Calculations on CrNi4 [I4/m] with GGA-PBEsol yield a density of states within about 0.4 eV of the Fermi level of 1.346 states/eV per atom, a shear modulus (Hill average) of 118.0 GPa, a Young's modulus (Hill average) of 306.2 GPa, an elastic constant C11 of 380.6 GPa, an elastic constant C12 of 166.8 GPa and an elastic constant C13 of 205.9 GPa.
With rVV10, we obtain for Rb2Ag2TiSe4 [C222] (remark: doubtful) a mean electron mass of 0.97 m_e.